First-principles data

Formula  Symmetry  Case  Method  Remark  Result
amorphous 1:1:2 indium-gallium-zinc oxide  -  Zn atom (bonded to 4 O; 2.47 Å from the defect) at an O vacancy holding two H (charge +2; as one H on metal and a hydroxyl; the missing O was bonded to 2 In and 2 Zn; nearest metals Zn at 1.8 Å, In at 2.1 Å, In at 2.4 Å, Zn at 3.0 Å and Ga at 3.4 Å)  DFT (r2SCAN)  not checked against measurements; a learned potential made the glass; without the cell's charged background, about 0.2 eV higher per unit of positive charge; with the core hole its sign may differ  initial-state zinc 1s core-electron binding energy minus its mean value in the film without defects -0.41 eV; initial-state Zn 1s core-level shift (CLS) from the same atom's binding energy in the pristine structure 0.13 eV
the reaction Mo(N(CH3)2)4* → Mo(CH3NCH2)(N(CH3)2)3* + H* on Mo(110) precovered with 11.4 Si per nm²  -  1.75 nm² cell  r²SCAN+rVV10//rev-vdW-DF2  the same calculation in rev-vdW-DF2 missed its lab check on clean surfaces' barriers; includes a transfer of charge that depends on the cell, and is probably overstated  intrinsic activation energy of the surface step, from the adsorbed reactant 0.58 eV
zinc-blende carborundum  -  As incorporated on the C sublattice, q = +1, n_def = 1 × 10²⁰ cm⁻³, no scattering by free carriers  r²SCAN + T-matrix and Boltzmann transport  this method missed its lab check on dopants that give free carriers; the defect's scattering is probably a little low; may not be converged in the phonon mesh  phonon thermal conductivity at 200 K 321 W/m·K; phonon thermal conductivity at 400 K 177 W/m·K; phonon thermal conductivity at 600 K 126 W/m·K
LaIrAs  I41md  r2SCAN structure  hybrid DFT (HSE06)  -  a-axis ρ₀λ figure of merit in the constant-mean-free-path approximation 19.1 ×10⁻¹⁶ Ω m²; product of bulk resistivity and electron mean free path for current along c, with constant mean free path 31.5 ×10⁻¹⁶ Ω m²; resistivity × mean free path (constant MFP, based on direction-averaged conductivity) 22.0 ×10⁻¹⁶ Ω m²
SiO2 on Si(001) under 1.5% biaxial tension  -  Si atom (bonded to 4 Si at 2.35 to 2.37 Å; 2.6 Å from the defect's centre; 8.7 Å into the Si from the interface) at interstitial H (charge -1; 8.8 Å into the Si from the interface) in a stack  PBEsol ΔSCF on HSE06 geometries  atoms' shifts narrowly missed their lab check; one small model of the interface; the frozen core made Si's shifts 12% too large in test molecules  Si 2p BE shift vs. the same atom without the defect -0.55 eV; Si 2p ΔBE, initial-state part (with defect minus without, same atom) -0.50 eV; final-state (screening) contribution to the Si 2p binding energy shift relative to the same atom in the defect-free structure -0.05 eV
Pca2_1 HfO2 (011) slab in vacuum (8 cation layers)  -  bulk P ∥ c, 1×2 cell, 1 × [OH⁻(ads) on the +P face, H⁺(ads) on the −P face] per 74 Å² cell  r²SCAN+rVV10  not checked against measurements  ⟨dM–O⟩ for μ_2-O at the negative polar surface 2.02 Å; average Bader charge of O bonded to 2 cations at the negative polar face -1.27 e; ⟨dM–O⟩ for μ_3-O at the negative polar surface 2.11 Å; average Bader charge of O bonded to 3 cations at the negative polar face -1.31 e; avg. OH–cation bond length (CN 2, negative polar face) 2.19 Å; average net Bader charge of 2-fold cation-coordinated OH at the negative polar surface -0.70 e
Ru on Ti's site in amorphous Ti35Al15N50  -  mean over sites  RPBE on r²SCAN geometries  not checked against measurements; a learned potential made the glass; some hops don't start from their lowest state; only 2 sites gave a value; sites were chosen for an easy hop of the host's atom  vacancy binding energy, Eb, with a neighbouring Ti vacancy (positive if attractive) -0.01 eV; vacancy-assisted diffusion activation energy measured from the Ti self-diffusion value (difference of migration barriers, less the binding to the vacancy) 0.20 eV
gaseous IrI3  -  name: iridium triiodide  binary-encounter-Bethe (BEB) theory on Hartree-Fock orbitals with an ωB97M-V threshold  not checked against measurements; its ionization threshold is unsure; Hartree-Fock's electronic state may differ from DFT's; a ground state's spin is unsure  total ionisation cross section σ_ion for 70 eV electrons 20.7 Å²; total ionisation cross section σ_ion for 100 eV electrons 19.2 Å²; total ionisation cross section σ_ion for 200 eV electrons 14.3 Å²; total ionisation cross section σ_ion for 500 eV electrons 8.05 Å²; total ionisation cross section σ_ion for 1000 eV electrons 4.79 Å²
Si(100)-(2×1):F with F–Si–Si–F dimers  -  N atom (in N2, which has no bond to the surface; bonded to N; one of 2 alike) of reacted N2O (split into N2 (with no bond to the surface) and O (on Si)), adsorbed at an areal density of 0.85/nm²  HSE06 ΔSCF on r²SCAN+rVV10 geometries  not checked against measurements; other products may be lower; less sure, as electrons probably drifted into a level that the hole pulls down  ΔEB(N 1s) relative to N-bound N in N2O gas -0.41 eV
5-atom cobalt nucleus on the clean NiAl(110) surface  -  unreacted adsorbed state  RPBE  the same calculation in r2SCAN+rVV10 missed its lab check  energy of the heaped or upright form less the flat-lying form 0.10 eV
the reaction Ru(CH2CHCHCH2)(PhEt)* + O* → Ru(CH2CHCHCH)(PhEt)* + OH* on Ru(0001)  -  PhEt: ethylbenzene  harmonic transition-state theory on r²SCAN+rVV10//rev-vdW-DF2  the same calculation in rev-vdW-DF2 missed its lab check on barriers  common logarithm of the rate constant of the forward reaction in s⁻¹ per site, at 200 °C and unit coverages -2.5; common logarithm of the rate constant of the forward reaction in s⁻¹ per site, at 300 °C and unit coverages 0.2; common logarithm of the rate constant of the forward reaction in s⁻¹ per site, at 400 °C and unit coverages 2.0; lg(k_rev/s⁻¹) at 300 °C, site-normalised, unit coverages -0.9
initially clean Cu(111) after adsorption of 18.2 Br atoms per nm²  -  reaction 1/2 Br2(g) → Br(surface), 0.66 nm² surface cell  r²SCAN+rVV10  this method missed its lab check; a rebuilt layer, which a real surface needn't reach  mean differential reaction energy over the range from zero to this coverage -1.17 eV; mean energy change of the reaction on going from 13.7 nm⁻² to this coverage -0.54 eV
clean (001) facet of m-WO3  -  etch step NF3(g) → 2 F (each on 1 W) + NF (on 1 O) (NF3 breaking its N-F bond), 1.08 nm² surface cell  r²SCAN+rVV10  not checked against measurements  Ea from the adsorbed state 0.76 eV; apparent activation barrier relative to the separated reactants 0.25 eV; barrier height for the reverse reaction 2.48 eV; overall activation barrier (maximum energy increase from any state to a subsequent one) 0.76 eV
tetragonal Hf0.5Zr0.5O2:Gd,Ta (P42/nmc, 12.5% Gd and 12.5% Ta relative to all cations)  -  σ = 0, single SQS configuration, Hf12Zr12Gd4Ta4O64  r²SCAN+rVV10  this method missed its lab check; the tetragonal cell is distorted, and is tetragonal only on average  average low-frequency dielectric constant at constant strain 38.5; lowest principal static dielectric constant at constant strain 23.5; middle principal static relative permittivity at fixed strain 43.6; largest principal static dielectric constant at fixed strain 48.5
amorphous In-Ga-Zn oxide (In:Ga:Zn = 1:3:2)  -  O vacancy holding one H (charge 0; as H on metal; the missing O was bonded to 2 In and 1 Ga; nearest metals In at 1.7 Å, In at 2.0 Å, Ga at 2.2 Å, Zn at 3.4 Å and Zn at 3.5 Å)  DFT (r2SCAN)  not checked against measurements; a learned potential made the glass; this form is never the stable one in HSE06  RMS field spread σB of the whole In, Ga and H EPR hyperfine pattern about its center of gravity 481.3 mT; standard deviation σ of the entire In, Ga and H hyperfine pattern in ESR after removing the nucleus with the largest contribution 57.8 mT; spin participation ratio (as a fraction of a cell of about 170 atoms) 0.037
sublimation Ga2(OSiMe3)2Cl4(s) → Ga2(OSiMe3)2Cl4(g)  -  molecular crystal, space group P21/c, Z = 2 in the primitive cell, hypothetical structure based on the Al analogue  PBE0-D4//rev-vdW-DF2  the same calculation in rev-vdW-DF2 missed its lab check on differences between like compounds  ΔE_sub (static, no vibrations) 110.2 kJ mol⁻¹; solid-to-gas enthalpy change at 298 K 105.6 kJ mol⁻¹; D4 contribution to ΔE_sub (static) 115.8 kJ mol⁻¹
amorphous 5:1:3 indium-gallium-zinc oxide  -  O atom (bonded to 2 In and 1 Ga at 1.84 to 2.14 Å), defect-free, melt-quenched sample 2  LAK on r²SCAN geometries  such values missed their lab check; a learned potential made the glass  oxygen-17 quadrupolar coupling C_Q 4.93 MHz
germanium (Ge)  -  As–P complex (As_Ge–P_Ge), minimum-energy configuration at every charge state  hybrid DFT (HSE06)  the pair may not be bound  change in charged-state formation energy at EF = VBM, q = +1, hydrostatic ΔV/V = -1.5% 9 meV; change in charged-state formation energy at EF = VBM, q = +1, hydrostatic ΔV/V = +1.5% -10 meV; formation energy shift for q = +1 at EF = EV under -2% in-plane biaxial strain on (001), energetically preferred orientation 92 meV; formation energy shift for q = +1 at EF = EV under +2% in-plane biaxial strain on (001), energetically preferred orientation 141 meV; strain-induced shift in formation energy for the lowest-energy defect orientation, uniaxial stress along [110], -1% strain, q = +1, EF = E_VBM 38 meV; strain-induced shift in formation energy for the lowest-energy defect orientation, uniaxial stress along [110], +1% strain, q = +1, EF = E_VBM 2 meV
hydroxylated α-Al2O3(0001) surface with 15.3 bridging OH groups per nm²  -  surface O atom (bonded to H and 2 Al, and to Zr of the adsorbate; donating 2 H bonds to O; level with the adsorbate-free surface's top heavy atom; one of 3 alike) beside intact adsorbed ZrI4, adsorbed at an areal density of 0.73/nm²  r²SCAN ΔSCF on r²SCAN+rVV10 geometries  its lab check passed, but had no case like this  BE(O 1s) relative to E_vac of the surface prior to adsorption (single-line experimental calibration) 536.06 eV; EB(O 1s) − EB(substrate O 1s) 1.82 eV; initial-state contribution to the O 1s core-level shift relative to the substrate peak 1.68 eV; O 1s final-state shift vs. the substrate line 0.14 eV
exchange reaction TiBr4(g) + AlCl3(g) → TiBr3Cl(g) + AlBrCl2(g)  -  -  PBE0-D3(BJ)//ωB97X-D3(BJ)  not checked against measurements  enthalpy change from reactants to products at 298 K 1.3 kJ mol⁻¹
gas-phase reaction MoCl5 + Si(OH)2(OSiH3)2 → Mo(OSi(OH)(OSiH3)2)Cl4 + HCl  -  second reactant: a molecular model of a geminal silanol; surface modeled: silica  r²SCAN-D4//ωB97X-D3(BJ)  not checked against measurements  enthalpy change from reactants to products at 298 K -40.8 kJ mol⁻¹
MoCl5 adsorbed on bare α-quartz SiO2(0001), closed by siloxane bridges  -  coverage 0.70 per nm², intact  rev-vdW-DF2//r²SCAN+rVV10  not checked against measurements  adsorbate binding energy Eb (more negative = stronger binding) -0.37 eV
a-InGaZnO4 model prepared by cooling at 270 K/ps  -  O atom (bonded to 2 Ga and 1 Zn; 2.87 Å from the defect) at an O vacancy holding one H (charge -1; as H on metal; the missing O was bonded to 2 In, 1 Ga and 1 Zn; nearest metals In at 1.9 Å, Ga at 1.9 Å, Zn at 2.0 Å, In at 2.7 Å and Ga at 3.6 Å)  LAK on r²SCAN geometries  such values missed their lab check; a learned potential made the glass; it may ionize in a larger cell; metals trap two of the electrons, and in HSE06 such forms are almost never as stable as charge +1  oxygen-17 quadrupolar coupling C_Q 5.33 MHz
(001)-oriented anatase TiO2/ZrO2 superlattice  -  2/2 cation-plane stacking, zero stress, P21/m, ideal anatase axes a ≤ b  DFT-LDA  the same calculation in PBEsol on the r2SCAN+rVV10 structure missed its lab check  optical dielectric constant ε_opt (E ∥ a) 5.52; high-frequency dielectric constant along b 5.39; high-frequency relative permittivity parallel to the c axis 5.11